With RPBE//rev-vdW-DF2, we obtain for ZnCl_ads → Zn_ads + Cl_ads on the (111) surface of nickel (remark: this method puts whole depositions too far uphill) a reaction energy at infinite separation of the adsorbed species of 0.25 eV.
Calculations on an O atom (bonded to 1 In, 1 Ga and 1 Zn; 2.51 Å from the defect) at interstitial H (charge -1; as H on metal; nearest metals In at 1.8 Å, Ga at 1.9 Å, In at 2.8 Å, In at 3.0 Å and In at 3.2 Å) in amorphous phase of In-Ga-Zn-O with 3:1:1 cation stoichiometry with r2SCAN (remark: such values missed their lab check; a learned potential made the glass; usually not the lowest form at this charge) yield a ¹⁷O quadrupole coupling C_Q (eQV_zz/h) of 4.60 MHz and a ηQ of 0.75.
With transition-state theory on optB88-vdW//r²SCAN+rVV10, we obtain for the reaction Ru(EtCp)(NC4H4) → C11H12NRu* + H* (by C-H scission; Ru(EtCp)(NC4H4) = (ethylcyclopentadienyl)(pyrrolyl)ruthenium) on bare Ru(0001) (1.01 nm² cell, gas at 10 Pa) (remark: r2SCAN+rVV10 missed its lab check on sticking probabilities; crowded by its periodic images; with estimated vibrations) a lg(k_rev/s⁻¹), T = 250 °C of 7.7 and a log10 of the reaction probability per impingement at T = 250 °C of 0.0.
With LAK on r²SCAN geometries, we obtain for an O atom (neighbours Ga at 1.81 Å (which has 4 O), Zn at 1.92 Å (4 O), In at 2.17 Å (4 O); 3.32 Å from the defect) at an O vacancy (charge 0; the missing O was bonded to 2 In and 1 Ga; nearest metals In at 1.5 Å, Ga at 1.7 Å, In at 2.5 Å, Zn at 3.2 Å and In at 3.5 Å) in low-density non-crystalline InGaZnO4 (mass density 5.53 g/cm³) (remark: such values missed their lab check; a learned potential made the glass) a ¹⁷O quadrupole coupling C_Q (eQV_zz/h) of 3.84 MHz and a ηQ of 0.85.
With r²SCAN+rVV10, we obtain for an N atom (bonded to N and O) of intact adsorbed N2O on HfO2(-111) (monoclinic, hydroxylated, 2.3 terminal OH nm⁻² + 2.3 bridging OH nm⁻²) (surface concentration Γ = 0.76 nm⁻²) a d(N–N) of 1.12 angstrom, a bond length d(N-O) of 1.19 angstrom and a perpendicular height above the outermost heavy atom of the adsorbate-free substrate of 1.1 angstrom.
With r2SCAN, we obtain for an O atom (bonded to 3 Ga; 3.96 Å from the defect) at interstitial H (charge -1; as H on metal; nearest metals In at 1.8 Å, In at 2.6 Å, In at 3.2 Å, In at 3.4 Å and Ga at 3.4 Å) in amorphous phase of In-Ga-Zn-O with 1:2:1 cation stoichiometry (remark: such values missed their lab check; a learned potential made the glass; usually not the lowest form at this charge; the sign means little, as η is near 1) a ¹⁷O quadrupole coupling C_Q (eQV_zz/h) of -4.94 MHz and a ηQ of 0.94.
With r²SCAN+rVV10, we obtain for the reaction Ni(PMe3)* + PMe3(g) → Ni(PMe3)2* at the added Ni atom (originally bonded to 4 Cl) on NiCl2(10-14) plus one NiCl2 unit (A = 1.44 nm² per surface cell) (remark: not checked against measurements; another spin state is close in energy) a reaction energy of ligand uptake of -1.39 eV.
Calculations on dicarbonyl(cyclopentadienyl)cobalt adsorbed on amorphous SiO2 with 4.1 OH per nm² (1.45 nm² cell) with r²SCAN+rVV10 (remark: one patch of a glass that a learned potential made; the slab has a lower form) yield an adsorption-induced change in cell dipole moment, positive with the positive end outward of 0.04 e Å, a ZPE correction to E_ads of 0.04 eV and an adsorption entropy ΔS_ads at 250 °C and 1 bar, harmonic approximation of -181 J/(mol K).
With ωB97M-V//ωB97X-D3(BJ), we obtain for the gas-phase dissociative electron attachment e⁻ + AlMeBr → AlBr + CH3⁻ (remark: not checked against measurements) a thermodynamic threshold energy at 0 K of 1.29 eV.
With HSE06 + one-dimensional multiphonon theory, we obtain for Ga-site Ru (RuGa) in wurtzite GaN (total magnetization (μB): 0 for q = +1, 1 for q = 0) (remark: from an extrapolated curve; other routes probably dominate; such values missed their lab check badly, and real capture can be far faster) a direct NMP electron capture cross section, 300 K, charge state +1 of 4.8e-16 cm², a direct NMP electron capture cross section, 150 K, charge state +1 of 9.7e-16 cm², a direct NMP electron capture cross section, 450 K, charge state +1 of 3.1e-16 cm², a Cn (300 K, direct multiphonon capture, defect charge q = +1 before capture) of 1.3e-08 cm³/s and a thermal activation energy of σn near 300 K, electron capture at q = +1 of -0.03 eV.
Calculations on the reaction MoBr4* + Zn* → MoBr3* + ZnBr* on Mo(110) precovered with 14.3 Zn per nm² (lateral cell area: 1.12 nm²) with optB88-vdW//rev-vdW-DF2 (remark: the same calculation in rev-vdW-DF2 missed its lab check on clean surfaces' barriers; the barrier may be too low, as DFT didn't follow the whole path; DFT didn't follow the whole path) yield an Ea relative to separately adsorbed reactants of 0.19 eV.
Calculations on C-site Nb (NbC) in 3C-SiC in F-43m, cubic (1×10²⁰ cm⁻³ defects in the +1 charge state, Nb displaced from the lattice site on relaxation, without phonon–carrier scattering) with HSE06 (partly with r²SCAN force constants) + T-matrix and Boltzmann transport (remark: the same calculation in r2SCAN missed its lab check on dopants that give free carriers; may not be converged in the phonon mesh; from a small supercell, whose images affect the defect strongly) yield a lattice thermal conductivity at room temperature with defect scattering from the mass difference only of 219 W/mK.
Calculations on the gas-phase dissociative ionization e⁻ + MnMe → Mn⁺ + CH3 + 2 e⁻ with B2GP-PLYP-D3(BJ)//ωB97X-D3(BJ) (remark: not checked against measurements; a ground state's spin is unsure) yield a thermodynamic threshold energy at 0 K of 8.58 eV.
Calculations on gaseous MoCl4(PMe3)⁻ (quartet, anion of: tetrachloro(trimethylphosphine)molybdenum) with ωB97X-D3(BJ) yield a ZPE of 3.278 eV.
Calculations on CCHCHCCCHO on the (211) surface of rhodium with rev-vdW-DF2 (remark: this method missed its lab check) yield an energy of formation from CH4(g), H2O(g) and H2(g) of 6.06 eV.
Calculations on an O atom (bonded to 2 Ga and 1 Zn; 3.00 Å from the defect) at interstitial H (charge -1; as H on metal; nearest metals Ga at 1.5 Å, Zn at 2.5 Å, In at 2.5 Å, Ga at 3.0 Å and Zn at 3.4 Å) in amorphous phase of In-Ga-Zn-O with 1:3:2 cation stoichiometry with r2SCAN (remark: not checked against measurements; a learned potential made the glass; usually not the lowest form at this charge; without the cell's charged background, about 0.2 eV higher per unit of positive charge; with the core hole its sign may differ) yield an initial-state O 1s core-level binding energy shift relative to the O average in the defect-free film of -0.24 eV and an O 1s binding energy shift without final-state effects, relative to the same atom in the absence of the defect of -0.08 eV.
Calculations on an O atom (bonded to 2 H, and to Al of the surface; donating an H bond to O) of intact adsorbed H2O on Al2O3 (amorphous, 7.2 surface OH per nm²) (surface concentration Γ = 0.90 nm⁻²) with r²SCAN+rVV10 (remark: one small patch, and a learned potential made the glass; the surface is metastable, as it has a lower form) yield a distance from O to its nearest bonded H neighbour of 0.97 angstrom, a distance from O to its farthest bonded H neighbor of 1.00 angstrom, an O–Al(surf) bond length of 2.18 angstrom, a donated H-bond length (H···O) of 1.67 angstrom and a perpendicular height above the outermost heavy atom of the adsorbate-free substrate of -1.5 angstrom.
Calculations on a polar Pca2_1 Hf0.5Zr0.5O2(001) slab between the V faces of two VN(111) electrodes shorted together (8-cation-layer ordered-alloy film, NaCl-type VN coherently strained to it, single domain, atomically abrupt interfaces, cubic fluorite as the polarization reference) with spin-polarized r²SCAN+rVV10 on geometries relaxed without spin (remark: the same calculation in HSE06 missed its lab check) yield an electron barrier height for polarization directed away from the interface of 1.22 eV, an EC − EF at the interface that the polarisation points towards of 1.55 eV, a Schottky barrier for holes ΦBp (P away from the contact) of 3.40 eV and an EF − EV at the interface that the polarisation points towards of 3.07 eV.
With rev-vdW-DF2//r²SCAN+rVV10, we obtain for adsorbed CF on unpassivated Ge(100) with a p(2×2) buckled-dimer reconstruction (coverage 0.78 per nm², reacted: its C on 2 Ge, inserted into a surface bond, and in the surface 1 Ge-Ge bond opened) (remark: the same calculation in r2SCAN+rVV10 missed its lab check; other products may be lower) an E_ads for reactive adsorption from the gas phase (negative if exothermic) of -2.80 eV.
Calculations on a Si dangling bond (backed by two O and one Si) with added H near the interface of SiO2 on Si(111) (1.4 Å into the amorphous SiO2 from interface 1) with HSE06 (remark: one site in one model; a lower structure may be missing; this method missed its lab check) yield a passivation reaction energy referenced to molecular H2 (EF at Si mid-gap, negative = exothermic) of -1.47 eV.
Calculations on an O atom (neighbours Ga at 1.81 Å (which has 4 O), Zn at 1.90 Å (4 O), Zn at 1.91 Å (4 O); 3.33 Å from the defect) at an O vacancy holding one H (charge +1; as H on metal; the missing O was bonded to 3 In and 1 Zn; nearest metals In at 1.9 Å, Zn at 2.0 Å, In at 2.5 Å, In at 3.1 Å and Zn at 3.5 Å) in amorphous In-Ga-Zn oxide (In:Ga:Zn = 4:2:3) with r2SCAN (remark: not checked against measurements; a learned potential made the glass; without the cell's charged background, about 0.2 eV higher per unit of positive charge; with the core hole its sign may differ) yield an initial-state O 1s core-level binding energy shift relative to the O average in the defect-free film of -0.27 eV and an O 1s binding energy shift without final-state effects, relative to the same atom in the absence of the defect of -0.65 eV.
With ωB97M-V/SMD//B3LYP-D4 with no outer waters, we obtain for aqueous [Fe(C3H4N2)(OH)(H2O)4]⁺ (octahedral, quintet, ligand bound by 1 ring N, protonated at ring N; ligand, in any protonation state: pyrazole) a Fe–N(ring) Wiberg bond index of 0.18, an iron–hydroxo Wiberg bond order (WBO) of 0.34 and a Wiberg bond index for Fe–O(aqua) of 0.13.
With TASK, we obtain for W on In's site near the interface of amorphous Al2O3 on amorphous In3GaZn2O8 (0.3 Å into the amorphous In3GaZn2O8 from interface 1) (remark: one site in one model; shallow levels aren't counted) a stable defect charge at EF − EV = 0, with EV that of a-In3GaZn2O8 of 3 e and a stable charge q with the Fermi energy at the amorphous In3GaZn2O8 conduction-band edge of 1 e.
Calculations on the reaction [C6H5N]H* + Ru(EtCp)2 → [C6H5N]Ru(EtCp)* + EtCpH (Ru(EtCp)2 = bis(ethylcyclopentadienyl)ruthenium) at a full inhibitor layer of aniline (bound by aniline + OH* → C6H6N* + H2O; 2.3 per nm²), less one molecule per cell, on hydroxylated monoclinic ZrO2(-111) with 4.5 bridging OH nm⁻² (10 Pa gas pressure, 1.33 nm² cell) with transition-state theory on rev-vdW-DF2//r²SCAN+rVV10 (remark: not checked against measurements; with estimated vibrations) yield a log10[k(250 °C)/s⁻¹] for the adsorbed precursor state reacting of -14.6.
With scalar-relativistic ωB97M-V, we obtain for an isolated pair of neutral Na and Tl atoms (lowest electronic state found, relative to the separate atoms) (remark: not checked against measurements; lacks spin-orbit coupling, which matters here) an interaction energy ΔE_int at 2.6 Å of -0.314 eV and an interaction energy ΔE_int at 2.8 Å of -0.612 eV.
Calculations on the reaction NH2* + MeSH → SMe* + NH3 (MeSH = methanethiol) on a-Si3N4 with 4.3 NH2/nm² and 4.3 NH/nm² (slab cell with a surface area of 1.16 nm²) with r²SCAN+rVV10 (remark: this method missed its lab check on barriers; its edge-sharing tetrahedra may be unusually reactive; one patch of a glass that a learned potential made; the slab has a lower form) yield an activation barrier from the adsorbed state of 1.12 eV and a ΔE‡ relative to the separated reactants of 0.50 eV.
Calculations on the reaction Al(C2H5)* + H* → Al* + C2H6* on Al-terminated θ-CuAl2(001) with rev-vdW-DF2 yield a length of the breaking Al-C bond in the transition state of 2.26 angstrom, a transition-state C–H distance for the bond being formed of 1.50 angstrom, an imaginary frequency of the transition state (magnitude, rigid slab) of 1245 1/cm, a Bader charge on the adsorbate in the transition state (net) of -0.27 e and a ΔZPE‡ (forward) of -0.01 eV.
Calculations on gaseous TiF2(OH)2⁺ (doublet, cation of: difluorodihydroxotitanium) with ωB97X-D3(BJ) yield a min ρ_spin(OH ligand, Hirshfeld) of 0.05 and a max. Hirshfeld spin on one OH ligand of 0.95.
With binary-encounter-Bethe (BEB) theory on Hartree-Fock orbitals with an ωB97M-V threshold, we obtain for gaseous SbMe2(SMe) (name: (methanethiolato)dimethylantimony) (remark: not checked against measurements) a total electron-impact ionization cross section Q_ion(70 eV) of 17.4 Å², a total electron-impact ionization cross section Q_ion(100 eV) of 16.4 Å², a total electron-impact ionization cross section Q_ion(200 eV) of 12.4 Å², a total electron-impact ionization cross section Q_ion(500 eV) of 6.99 Å² and a total electron-impact ionization cross section Q_ion(1000 eV) of 4.17 Å².
With CCSD(T)//ωB97X-D3(BJ), we obtain for the SiBr2I + H channel of gas-phase SiHBr2I dissociation (remark: not checked against measurements) a bond cleavage energy at 0 K of 3.69 eV.
Calculations on the gas-phase ion-pair formation e⁻ + nBuNH2 → nPr⁻ + CH2NH2⁺ + e⁻ (parent molecule: butylamine) with CCSD(T)//ωB97X-D3(BJ) (remark: not checked against measurements) yield a thermodynamic threshold energy at 0 K of 9.71 eV.
Calculations on the reaction O-H* + HfI4 → O-HfI3* + HI on a-TiO2 with an OH site density of 4.1 sites/nm² (10 Pa gas pressure, 1.46 nm² cell) with transition-state theory on r²SCAN+rVV10 (remark: not checked against measurements; one patch of a glass that a learned potential made) yield a kB T² d ln k_des/dT for the gaseous product at 250 °C of 0.44 eV, a log10 of the product desorption prefactor in s⁻¹ (250 °C) of 15.3 and a log10(k_des/s⁻¹) of the gaseous product at 250 °C of 11.0.